DFT results

Hf4Co2SnSb (space group P-1) by mBEEF (remark: doubtful: it includes the strain energy of another functional's geometry) => mixing enthalpy with respect to P21/m Hf₂CoSn and P21/m Hf₂CoSb 2.497 meV atom⁻¹